Calculated properties

crystal  method  nearest surface Pt distance from adsorbate C [Å]  C–C bond distance in the adsorbate [Å]  intramolecular C–O bond length of the adsorbed species [Å]
CH$_3$C(CH$_2$)OH_ads on platinum (111)  rev-vdW-DF2  2.09  1.51  1.38